With DFT-r2SCAN, we obtain for the complex formed by an oxygen substitutional on nitrogen and a magnesium substitutional on silicon in beta-Si3N4 (P63/m) a transition level ε(0/1-) measured from the VBM of 0.27 eV.